DD-PBE0 on HSE06 geometries gives Zn on a lattice site neighboring Ni in an interstitial position in diamond cubic Si (charge -1, spin 1/2, about Cs symmetry, nucleus: Si with 4 Si at 2.33 to 2.36 Å, 4.52 Å from the atom with the most spin, mean of 2 alike) a net spin within the atom's Voronoi cell of 0.024 electrons.

r²SCAN on HSE06 geometries gives Al on Hf's site next to Sc on Hf's site in monoclinic HfO2 [P21/c] (charge -1, spin 1/2, about C1 symmetry, nucleus: Hf with 7 O at 2.04 to 2.25 Å, 6.7 Å from the atom with the most spin) (remark: this charge is never the stable one) a net spin within the atom's Voronoi cell of 0.000 electrons.